Calculations on the (11-20) surface of Bi2SbTe in R-3m (13.8 Å film) with MGGAC yield a work function of 4.1 eV.
Calculations on the (100) surface plane of RhRu3 in Imm2, #44 (t_film = 4.0 Å) with r2SCAN+SOC yield a work function of 4.5 eV.
Calculations on the (010) surface plane of Ag5Cu in Cm, #8 (t_film = 5.6 Å) with r²SCAN yield a work function of 4.1 eV.
With r²SCAN, we obtain for the (001) surface plane of RhTa in P4/nmm, #129 (t_film = 17.9 Å) a work function of 3.6 eV.
With r²SCAN, we obtain for the (101) surface plane of Al2MoRu3 in P4/mmm, #123 (t_film = 8.5 Å) a work function of 4.2 eV.
With GGA-PBEsol, we obtain for the (11-20) surface plane of C4NbTa2V in R-3m, #166 (t_film = 7.7 Å) a work function of 4.1 eV.
Calculations on the (10-10) surface plane of AuCu2Y4Zn in R-3m, #166 (t_film = 5.7 Å) with r²SCAN yield a work function of 3.2 eV.
Calculations on a (101) film of PtIn2 (about 11 Å thick) with rev-vdW-DF2 yield a work function of 4.5 eV.